Calculations on Ga on Al's site next to a vacancy of O in α-Al2O3 (space group R-3c) (charge +2) with r2SCAN meta-GGA (remark: such values missed their lab check, which had only other elements) yield an initial-state Al 2p binding-energy shift from the perfect crystal (one atom 2.3 Å from the defect's centre) of 0.96 eV, an initial-state Al 2p binding-energy shift from the perfect crystal (one atom 2.5 Å from the defect's centre) of 1.05 eV, an initial-state Al 2p binding-energy shift from the perfect crystal (one atom 3.0 Å from the defect's centre) of 1.04 eV and an initial-state Al 2p binding-energy shift from the perfect crystal (one atom 3.4 Å from the defect's centre) of 0.82 eV.